Simulation summary

GeO2 on (001) germanium, Ge atom (bonded to 4 O at 1.65 to 1.81 Å; 1.7 Å from the defect's centre; 4.2 Å into the amorphous GeO2 from the interface) at an O dangling bond (backed by one Ge) (charge -1; 5.1 Å into the amorphous GeO2 from the interface) in a stack
functional: PBEsol ΔSCF on HSE06 geometries
remark: atoms' shifts narrowly missed their lab check; one small model of the interface; without the defect, a final state kept from drawing electrons into an empty level
change in the same atom's Ge 2p binding energy on introducing the defect: -1.87 eV
initial-state contribution to the Ge 2p core-level shift relative to the same atom without the defect: -1.75 eV
final-state (screening) contribution to the Ge 2p binding energy shift relative to the same atom in the defect-free structure: -0.12 eV

sapphire (alumina), Ge_Al–Ge_Al complex, charge 0, atom: Ge with 6 O at 1.90 to 1.91 Å, part of the defect
functional: r2SCAN ΔSCF
remark: such values missed their lab check
Ge 2p core-level shift with respect to Ge_Al in the +1 charge state: -0.72 eV
initial-state term of ΔE_B(Ge 2p) (reference: Ge on the Al site, defect charge +1): -0.68 eV
final-state screening term in ΔE_B(Ge 2p) relative to Ge_Al(q = +1): -0.04 eV

Al2O3 on (001) germanium, Ge atom (bonded to 1 O at 1.84 Å and 3 Ge at 2.49 to 2.55 Å; 0.0 Å from the defect's centre; 0.3 Å into the Ge from the interface) at a Ge dangling bond (backed by three Ge) (charge +1; 0.3 Å into the Ge from the interface) in a stack
functional: r2SCAN ΔSCF on HSE06 geometries
remark: atoms' shifts narrowly missed their lab check; one small model of the interface; includes a wider rearrangement of the stack; a final state kept from drawing electrons into an empty level
binding-energy shift of the Ge 2p photoemission line from its mean position in the defect-free Ge interior: 0.73 eV

Si0.5Ge0.5 biaxially strained to match the underlying Si(001) substrate, Ge atom (bonded to 1 Si at 2.41 Å and 2 Ge at 2.46 to 2.53 Å; 2.0 Å from the defect's centre; 2.0 Å into the Si0.5Ge0.5 from the interface) at a Si vacancy (charge -1; spin moment 1 μB; 0.7 Å into the Si0.5Ge0.5 from the interface) in a stack
functional: r2SCAN ΔSCF on HSE06 geometries
remark: atoms' shifts narrowly missed their lab check; one small model of the interface; the mean of any spin-split line
Ge 2p core-level shift relative to the mean binding energy inside defect-free Si0.5Ge0.5: -0.78 eV

α-quartz germanium dioxide, v_O–v_O complex, charge 0, atom: Ge with 3 O at 1.77 Å and 1 Ge at 2.49 Å, 1.5 Å from the defect
functional: r2SCAN ΔSCF
remark: such values missed their lab check
binding-energy shift of the Ge 2p photoemission peak from its position in the defect-free material: -0.30 eV
initial-state term of ΔE_B(Ge 2p) (defective minus perfect crystal): 0.15 eV
final-state contribution to the Ge 2p core-level shift relative to the perfect crystal: -0.45 eV

SiO2 on Si0.75Ge0.25(001) pseudomorphic to Si, Ge atom (bonded to 3 Si at 2.34 to 2.38 Å and 1 Ge at 2.42 Å; 2.4 Å from the defect's centre; 4.8 Å into the Si0.75Ge0.25 from the interface) at a Si vacancy (charge -1; spin moment 1 μB; 3.4 Å into the Si0.75Ge0.25 from the interface) in a stack
functional: PBEsol ΔSCF on HSE06 geometries
remark: atoms' shifts narrowly missed their lab check; one small model of the interface; the alloy is an ordered stand-in; the mean of any spin-split line; atoms move off their sites; a bond of the stack has broken; the defect has rebonded away from its first site
Ge 2p core-level shift relative to the mean binding energy inside defect-free Si0.75Ge0.25: -0.43 eV